Simulation summary

| crystal | space group | case | method | result |
|---|---|---|---|---|
| BaMgAsF | P4/nmm | on the lattice of BaMgPF | r²SCAN | theoretical bandgap energy 1.95 eV |
| CdZn3Se2Te2 | R3m | uniaxial [11-20] strain of +2.25% | GGA-PBEsol | total energy per atom referenced to zero strain 2.282 meV per atom; longitudinal stress in uniaxial tension (+) or compression (−) 1.230 GPa |